[PET-OMAD-S (machine-learned potential)] NaHZnSiO4 [P2_12_12_1, no. 19], +2.25% equibiaxial strain in (100), other strain components zero: energy relative to the unstrained cell = 6.043 meV/atom, mean in-plane stress, positive in tension = 3.550 GPa
[PBEsol] MoWN2 [Imm2, no. 44], ε_[100] = +1%, uniaxial: energy relative to the unstrained cell = 1.530 meV/atom, uniaxial stress, positive in tension = 5.221 GPa
[LDA] CuAu-I ordered InGaAs2, +1% (001) biaxial strain: energy relative to the unstrained cell = 1.439 meV/atom, mean in-plane stress, positive in tension = 0.916 GPa
[PBE] ZrHfO4 [Pmmn, no. 59], +2.4% equibiaxial strain in (001), other strain components zero: energy relative to the unstrained cell = 21.42 meV/atom, mean in-plane stress, positive in tension = 12.37 GPa
[PBEsol] CuAgO [Cmme, no. 67], ε_[001] = +2%, uniaxial: energy relative to the unstrained cell = 0.062 meV/atom, uniaxial stress, positive in tension = 0.175 GPa
[WC] W2NbTaS4Se4 [P-6m2, no. 187], +1.6% (0001) biaxial strain (remark: doubtful: it includes the strain energy of another functional's geometry): energy relative to the unstrained cell = 4.068 meV/atom
[PET-OMat-S (machine-learned potential)] zinc-blende BP [F-43m], -1% uniaxial strain along [111]: energy relative to the unstrained cell = 1.332 meV/atom, uniaxial stress, positive in tension = -3.707 GPa
[PBE] ZnO [F-43m], -1.5% biaxial strain in the (111) plane: energy relative to the unstrained cell = 4.063 meV/atom, mean in-plane stress, positive in tension = -3.562 GPa
[EAM (force field)] L10 FeNi [P4/mmm, no. 123], ε_[001] = +2%, uniaxial: energy relative to the unstrained cell = 1.094 meV/atom, uniaxial stress, positive in tension = 1.625 GPa
[MACE-MPA-0 (machine-learned potential)] CrInO3 [Pna2_1, no. 33], +0.8% (100) biaxial strain: energy relative to the unstrained cell = 1.319 meV/atom, mean in-plane stress, positive in tension = 2.363 GPa
[PET-OMAD-S (machine-learned potential)] Al5NP4 [Imm2, no. 44], ε_[010] = -1.6%, uniaxial: energy relative to the unstrained cell = 2.055 meV/atom, uniaxial stress, positive in tension = -2.313 GPa
[PBEsol] thortveitite-type V2Zn2O7, ε_[100] = -3.6%, uniaxial: energy relative to the unstrained cell = 4.508 meV/atom, uniaxial stress, positive in tension = -3.516 GPa